DFT results

Within r2SCAN meta-GGA, YAg(SeO4)2 (R-3, no. 148) is found to have an energy separation ΔE to the next valence band of 0.00 eV.
SeI2 (Fd-3m, no. 227) was studied in r2SCAN+rVV10, where its energy separation ΔE to the next valence band equals 0.00 eV.
ZrP2O6F2 (P-3m1, no. 164) was studied in r2SCAN+rVV10, where its energy separation ΔE to the next valence band equals 0.36 eV.
Within r2SCAN meta-GGA, AgBiO2 (C2/m, no. 12) is found to have an energy separation ΔE to the next valence band of 0.01 eV.